## Ca1 La7 Zn2 (Amm2, orthorhombic)
DFT-r2SCAN results
average distance from La to its 12 nearest neighbors: 3.673 Å